Computed values

orthorhombic Sc₆SiGeS₄ (space group Pmmn), 2 + 2 superlattice by DFT-r2SCAN => computed band gap 0.00 eV
cubic Au (space group Im3̄m) by sX-LDA => density of states within about 0.4 eV of the Fermi level 0.224 states/eV per atom
Zr6GeBi2 (space group P-6) by DFT-PBEsol => volume 22.1 Å³ per atom
monoclinic MgCu₂SnSe₂S₂ (space group P2), 1 + 1 superlattice by DFT-r2SCAN => energy of formation -0.67 eV per atom
MoWFe2Pt4 (space group P4/mmm), 1 + 1 superlattice by DFT-PBEsol => density 17.12 g/cm³, mean distance to the nearest neighbour 2.687 Å, lattice constant a 2.711 Å, lattice constant c 15.46 Å, mean distance from W to its 12 nearest neighbours 2.748 Å, mean distance from Mo to its 12 nearest neighbours 2.746 Å
orthorhombic HfSiC₂ (space group Pmc2₁) by optB86b-vdW (remark: doubtful: it includes the strain energy of another functional's geometry) => energy of formation -0.19 eV per atom
tetragonal Gd₄BiSbO₄ (space group P4/mmm), 1 + 1 superlattice by DFT-PBEsol => density 8.536 g/cm³, mean distance to the nearest neighbour 2.490 Å, lattice constant a 3.856 Å, lattice constant c 13.40 Å, mean distance from Bi to its 20 nearest neighbours 3.760 Å, mean distance from Sb to its 20 nearest neighbours 3.681 Å
Ti4CrWAl4 (space group P4/m) by DFT-r2SCAN => volume 16.4 Å³ per atom